[PBEsol] trigonal Ni6Sc2Si [P-3m1]: formation energy from the elements = -0.56 eV atom⁻¹
[HSE06] monoclinic Se8Sn2Zr3 [C2/m], (110) face, d_slab = 6.7 Å: surface energy σ = 0.35 J m-2
[r²SCAN] tetragonal CrMn8Ti6V [I4/mmm]: Hill shear modulus = 87.27 GPa, VRH Young's modulus = 230.2 GPa, Γ-point frequency of the computational cell's topmost phonon branch = 367.8 cm⁻¹, enthalpy of mixing ΔH_mix from the P4/mmm end members Ti3VMn4 and Ti3CrMn4 = 61.02 meV atom⁻¹, Poisson's ratio (Voigt–Reuss–Hill average) = 0.319, polycrystalline longitudinal elastic wave velocity vl = 6.906 km/s
[r2SCAN+SOC] hexagonal GeHfRh [P-62m], (10-10) face, d_slab = 17.0 Å: calculated bandgap energy = 0.00 eV
[r²SCAN] tetragonal Al3Ru2 [I4/mmm], point defect As_Al (next to 6 Al and 8 Ru), 16.7% As doping: cell parameter a = 3.077 Å, lattice constant c = 14.37 Å, average nearest-neighbor distance at the 14-coordinate dopant site = 2.792 Å, atomic volume change ΔΩ/Ω0 = 0.650 %
[SOGGA] trigonal Ba3MnO9Sn2 [P-3m1], point defect Bi_Sn, 1-in-4 replacement (remark: doubtful: it includes the strain energy of another functional's geometry): substitutional energy = 2.42 eV
[r²SCAN] cubic Cr3W [Fm-3m], neutral point defect Vac_Cr (next to 8 Cr), 32 atoms/cell: mean radial displacement of the defect's first coordination shell (positive outward) = 0.020 Å, largest atomic shift in the host crystal = 0.033 Å
[PET-OMat-S (machine-learned potential)] Co2HfSi2 [I4/mmm], Ga substituting for Co, 1 in 10: substitutional energy = 1.89 eV
[PBEsol] hexagonal Ga2RuY6 [P-62m], (10-10) face, d_slab = 13.4 Å: DOS within ~0.2 eV of EF = 1.192 states/eV per atom
[PET-MAD-S 1.6 (machine-learned potential)] rhombohedral BeS3TeZn3 [R3m]: bulk modulus B = 70 GPa
[vdW-DF] Y2InGaAl3N7 [Cm] (remark: doubtful: it includes the strain energy of another functional's geometry): formation energy from the elements = -1.15 eV atom⁻¹
[HISS] rhombohedral CaS2Sc [R-3m], neutral point defect N_i, 28 atoms/cell: DOS within ~0.4 eV of EF = 0.268 states/eV per atom
[r²SCAN] tetragonal Co3Ni [I4/mmm], point defect Ga_Co (site 2 of 2), 1-in-24 replacement: cell parameter a = 3.530 Å, lattice constant c = 6.913 Å, average nearest-neighbor distance at the 12-coordinate dopant site = 2.518 Å, atomic volume change ΔΩ/Ω0 = 0.762 %
[r²SCAN] rhombohedral Al2NiSr [R3m], (11-20) face, d_slab = 6.3 Å: mean nearest-neighbour distance = 2.562 Å, slab thickness between the outermost nuclei = 5.100 Å, minimum interatomic distance = 2.366 Å
[r²SCAN] hexagonal Co6HfSi6 [P6/mmm], (10-11) face, d_slab = 7.3 Å: DOS within ~0.2 eV of EF = 0.648 states/eV per atom
[HISS] tetragonal NiPd5 [P4/mmm], (110) face, d_slab = 7.7 Å: work function φ = 4.92 eV
[r2SCAN+D3(BJ)-ATM] cadmium metagermanate perovskite, (100) face, d_slab = 10.6 Å (remark: doubtful: the cells may differ in a second way, such as a distortion that only some of them made, so their differences needn't come from the stated change): surface energy σ = 1.20 J m-2
[PBEsol] trigonal N3Ti2Zr [P-3m1], point defect C_N (site 4 of 4), 1-in-24 replacement: DOS within ~0.4 eV of EF = 0.371 states/eV per atom
[PBEsol] Y5Cu4Ga [P4/mmm], Si substituting for Ga, 1 in 4: DOS within ~0.4 eV of EF = 0.736 states/eV per atom
[HSE06] orthorhombic trinickel aluminide (Ni3Al) [Pmmn], (001) face, d_slab = 8.6 Å: calculated bandgap energy = 0.00 eV [measured: bulk Ni3Al (Cu3Au type, Pm-3m): band gap = 0 eV (a metal, no gap)]
[HSE06] FrCdP [P4/nmm], (100) surface, 15.7 Å film: calculated bandgap energy = 0.72 eV
[HSE06] triclinic strontium pyrovanadate (Sr2V2O7) [P-1], neutral point defect Va_O (site 1 of 7), 44 atoms/cell: mean radial displacement of the defect's first coordination shell (positive outward) = 0.305 Å, largest atomic shift in the host crystal = 0.327 Å
[SevenNet-0 (machine-learned potential)] CaRu2SO5 [Cm]: V/N = 13.9 Å3/atom
[PBEsol] monoclinic AlAsB2P2 [C2]: bulk modulus B = 122 GPa
[HSE06] Ca2PdPtAu2Al4 [Amm2]: formation energy from the elements = -0.81 eV atom⁻¹
[HISS] RuIn3, (100) film, about 10 Å thick, with Tl for the outermost In: calculated bandgap energy = 0.00 eV
[r²SCAN] B-tantalum pentoxide, (001) face, d_slab = 8.1 Å: E_vac − E_CBM = 5.25 eV [measured: Ta2O5 (phase not stated): electron affinity = 3.2 eV]
[HSE06] hexagonal GaIrSc [P-62m], (10-10) face, d_slab = 18.2 Å (remark: doubtful: it includes the strain energy of another functional's geometry): surface energy σ = 1.69 J m-2
[PBEsol] cubic Ni3Sb [Pm-3n], point defect Bi_Sb, 1-in-8 replacement: DOS within ~0.4 eV of EF = 1.152 states/eV per atom
[PBEsol] Al2GaPN2 [C2]: V/N = 11.3 Å3/atom
[PBEsol] orthorhombic MoNi2 [Cmcm], (001) face, d_slab = 8.3 Å: calculated bandgap energy = 0.00 eV
[r²SCAN] Ru5Ni3 [C2/m]: crystallographic density Dx = 11.30 g/cm^3, mean nearest-neighbour distance = 2.570 Å, cell parameter a = 9.028 Å, length of lattice vector b = 5.210 Å, lattice constant c = 4.519 Å, lattice angle β of the conventional cell = 109.6 degrees